First-principles data

With TPSS, we obtain for AuInClBr in Amm2 (remark: doubtful: it includes the strain energy of another functional's geometry) a ΔE<sub>f</sub> of -0.4 eV/atom.
With GGA-PBEsol, we obtain for PtNi<sub>2</sub>PdGe<sub>2</sub>Si<sub>2</sub> in Pm a ΔE<sub>f</sub> of -0.5 eV/atom.
Calculations on Si<sub>6</sub>Ge<sub>5</sub>Sn in P3m1 with GGA-PBEsol yield a ΔE<sub>f</sub> of 0.1 eV/atom.
Calculations on ordered MoSe<sub>1.25</sub>Te<sub>0.75</sub> in Pm with LDA (remark: doubtful: it includes the strain energy of another functional's geometry) yield a ΔE<sub>f</sub> of -0.5 eV/atom.
Calculations on sigma-Ta2Al in P42/mnm with MACE-MPA-0 (machine-learned potential) yield a ΔE<sub>f</sub> of -0.2 eV/atom. In experiments on it, the formation enthalpy is -34.2 kJ/mol (298 K, Knudsen effusion mass spectrometry).
With PBE+D3(BJ), we obtain for SnMoS<sub>4</sub> in P-6m2 a ΔE<sub>f</sub> of -0.5 eV/atom.
Calculations on PbSi<sub>2</sub>CGe<sub>2</sub> in P3m1 with PET-MAD-S 1.6 (machine-learned potential) yield a ΔE<sub>f</sub> of 0.4 eV/atom.
With LDA, we obtain for TaTi<sub>7</sub>Si<sub>8</sub> in Pmmm a ΔE<sub>f</sub> of -0.6 eV/atom.
Calculations on SrPb3 in Pm-3m with MACE-MPA-0 (machine-learned potential) yield a ΔE<sub>f</sub> of -0.3 eV/atom.
With r2SCAN+D3(BJ), we obtain for ordered In<sub>0.8</sub>Al<sub>0.2</sub>As in R3m (remark: doubtful: it includes the strain energy of another functional's geometry) a ΔE<sub>f</sub> of -0.4 eV/atom.
Calculations on HfSi<sub>3</sub>O<sub>8</sub> in Immm with SevenNet-l3i5 (machine-learned potential) yield a ΔE<sub>f</sub> of -2.7 eV/atom.
Calculations on ordered W<sub>0.5</sub>Mo<sub>0.5</sub>S<sub>2</sub> in P2/m with PET-MAD-S 1.6 (machine-learned potential) (remark: doubtful: it includes the strain energy of another functional's geometry) yield a ΔE<sub>f</sub> of -0.7 eV/atom.
With MACE-MPA-0 (machine-learned potential), we obtain for KS3I in R3m a ΔE<sub>f</sub> of 0.0 eV/atom.
Calculations on dimercury diiodide in Fm-3m with SevenNet-0 (machine-learned potential) (remark: doubtful: it includes the strain energy of another functional's geometry) yield a ΔE<sub>f</sub> of -0.1 eV/atom. Measurements on Hg2I2 (I4/mmm) find a formation enthalpy of -121.34 kJ/mol (298 K).
With PET-OMat-S (machine-learned potential), we obtain for ZrTi<sub>2</sub>N<sub>3</sub> in I4/mmm a ΔE<sub>f</sub> of -1.7 eV/atom.
Calculations on TiCrO<sub>3</sub> in R3c with GGA-PBEsol yield a ΔE<sub>f</sub> of -2.5 eV/atom.